First-principles data

formula, symmetry, case, method, energy relative to the unstrained structure [meV per atom], direction-averaged in-plane stress σip (positive for tension) [GPa]
In2AsSb, #115, biaxially strained by -0.75% in the (100) plane, PET-OMAD-S+D3(BJ) (machine-learned potential), 1.011, -0.712